Computed values

r2SCAN+rVV10 run on H-terminated Si(100)-(2×1) (one H per dimer atom), etch step (*O)(*Si)(*SiH)SiH + F2(g) → (*O)(*SiH)SiHF + *SiF (F2 breaking the Si-Si back bond; O inserted in one of its back bonds), computational cell spanning 1.18 nm² in the surface plane finished: zero-point term in the energy of reaction, referenced to the separated reactants = 0.08 eV
r2SCAN+rVV10 run on H-covered Si(001)-2×1, with its top three layers of Ge, reaction H* + H* → H2(g) (recombinative desorption) at neighbouring atoms of two dimers in one row (Ge-H and Ge-H), cell cross-section 2.36 nm² parallel to the surface finished: ZPE correction to the reaction energy, with separated products as the final state = -0.14 eV